Calculated properties

GGA-PBEsol gives orthorhombic nickel zirconium germanide (Ni$_2$Zr$_2$Ge$_3$) (Cmcm, orthorhombic) (remark: without LO-TO splitting) a highest Γ-point phonon frequency of 311 cm^-1.